Simulation summary

cubic YSn3 (111) surface (space group Pm-3m, cubic), t_film = 5.3 Å; LDA (remark: doubtful); N(E) within ~0.2 eV of E_F 0.526 states/eV per atom